Simulation summary

At the transition-state theory on r2SCAN+rVV10 (no better than guessing on published processes) level, the initial uptake of MoCl5 after the inhibitor methanesulfonic acid (100 Pa; a layer with a one-molecule gap in each cell wherever it stays) on clean Mo(110) vs. a-Si3N4, σ(NH2) = 4.3 nm⁻², σ(NH) = 4.3 nm⁻² (partial pressure of the precursor: 10 Pa) (remark: this method missed its lab check on sticking probabilities; first steps on ideal surfaces, not a film's selectivity; one patch of a glass that a learned potential made; the slab has a lower form; this approach missed its lab check on selectivity; uptake on Mo(110) is rough; uptake on Si3N4 is rough) shows a base-10 logarithm of the uptake rate on Mo(110) relative to Si3N4 at 250 °C of 5.4, a base-10 logarithm of the uptake rate on Mo(110) relative to Si3N4 at 400 °C of 4.6 and a base-10 logarithm of the uptake rate on Mo(110) relative to Si3N4 at 550 °C of 4.2.